Calculated properties

According to r2SCAN-D4//ωB97X-D3(BJ), the gas-phase dissociative electron attachment e⁻ + RhCp(C2H4)(CO) → Rh(C2H4)(CO)⁻ + Cp (remark: not checked against measurements) has a thermochemical threshold energy at 0 K of 1.89 eV.
At the RPBE-D3//r2SCAN+rVV10 level, adsorbed F2 on amorphous SiO2 at an OH coverage of 4.1 groups per nm² (molecularly adsorbed at 0.69 per nm²) (remark: the same calculation in r2SCAN+rVV10 missed its lab check; one small patch, and a learned potential made the glass; the surface is metastable, as it has a lower form; at best metastable, as a reacted form is lower in r2SCAN+rVV10) shows an adsorption energy (negative if bound) of -0.25 eV.